{"compound": "(2×1)-reconstructed Si(100) surface with each dimer atom capped by a single F", "system": "etch step F2(g) → F (on a further Si and a further Si) + F (on the site's neighbour Si), with the surface's Si-Si parted (the first reaction of F2 near the Si-Si dimer bond of (*O)2(*SiF)SiF; O inserted in two of its back bonds), supercell cross-section 1.18 nm²", "method": "r2SCAN+rVV10", "change in the cell's outward dipole (at the transition state, from the surface before the step) [e Å]": 0.02, "Hirshfeld charge of the reacting Si atom (at the transition state) [e]": 0.18, "change in the cell's outward dipole (with the products adsorbed, from the surface before the step) [e Å]": -0.06}
{"compound": "α-cristobalite SiO2(101) surface with a coverage of 4.9 F/nm²", "system": "etch step (*O)SiF3 + HF(g) + NH3(g) → *OH + NH3(g) + SiF4(g) (HF breaking the last Si-O back bond, with NH3 as the proton's relay; once the site has reacted with 2 HF), supercell cross-section 1.63 nm²", "method": "r2SCAN+rVV10", "change in the cell's outward dipole (after the step, with any gaseous product gone, from the surface before the step) [e Å]": 0.01}